Computed values

Compound  Space group  Method  Calculated band gap in GLLB-SC [eV]
Cs5 F29 Hg6 Sn5  No. 10  GLLB-SC  4.01